Calculated properties

Formula	Symmetry	Case	Method	N(E) within ~0.4 eV of EF [states/eV per atom]
C3 Co8 N1	C2/m, no. 12	-	OFR2	1.004
Ga2 Sc3 Zn1	P4/mmm, no. 123	Hg substitutional on Ga (Hg(Ga)), 1/8 substitution	DFT-LDA	0.650